Simulation summary

| crystal | case | method | remark | result |
|---|---|---|---|---|
| WS₂, 6 layers, AbA CaC AbA BcB CaC AbA stacking | anion positions in capital letters, lowest atomic plane first | HSE06 on r2SCAN+rVV10 geometries | not checked against measurements | share of the valence band maximum on layer 6 from the bottom 12 %; conduction band minimum relative to the vacuum above (at K) -3.998 eV; share of the conduction band minimum on layer 1 from the bottom 0.00 %; share of the conduction band minimum on layer 2 from the bottom 100 %; share of the conduction band minimum on layer 3 from the bottom 0.00 %; share of the conduction band minimum on layer 4 from the bottom 0.00 % |
| 6L WSe₂ with layer sequence AbA–BcB–AbA–CaC–BcB–CaC (bottom to top) | anion positions in capital letters, lowest atomic plane first | HSE06 on r2SCAN+rVV10 geometries | not checked against measurements | share of the valence band maximum on layer 6 from the bottom 0.00 %; conduction band minimum relative to the vacuum above (at 0.56 of the way from Γ to K) -3.600 eV; share of the conduction band minimum on layer 1 from the bottom 1 %; share of the conduction band minimum on layer 2 from the bottom 5 %; share of the conduction band minimum on layer 3 from the bottom 15 %; share of the conduction band minimum on layer 4 from the bottom 31 % |
| 6-layer stack of BN in Ab Bc Ab Ca Ab Bc stacking | anion positions in capital letters, lowest atomic plane first | HSE06 on r2SCAN+rVV10 geometries | not checked against measurements | share of the valence band maximum on layer 6 from the bottom 0.00 %; conduction band minimum relative to the vacuum above (at M) -0.910 eV; share of the conduction band minimum on layer 1 from the bottom 5 %; share of the conduction band minimum on layer 2 from the bottom 31 %; share of the conduction band minimum on layer 3 from the bottom 22 %; share of the conduction band minimum on layer 4 from the bottom 19 % |